We ran r²SCAN on cubic Y2O3 (space group Ia-3) and found that its Debye mean of the sound speeds is 4.05 km/s, its highest sound speed in any direction is 7.03 km/s, its lowest sound speed in any direction is 3.32 km/s, its acoustic impedance of a polycrystal is 34.5 MRayl and its least lattice thermal conductivity at 300 K by Cahill's model is 1.08 W/(m K).
When tetragonal Lu6YOs3 (space group P4/mmm) is calculated with r²SCAN (remark: metallic, and in good metals electrons carry most of the heat), the Debye mean of the sound speeds is 1.99 km/s, the highest sound speed in any direction is 3.97 km/s, the lowest sound speed in any direction is 1.64 km/s, the acoustic impedance of a polycrystal is 38.5 MRayl and the least lattice thermal conductivity at 300 K by Cahill's model is 0.45 W/(m K).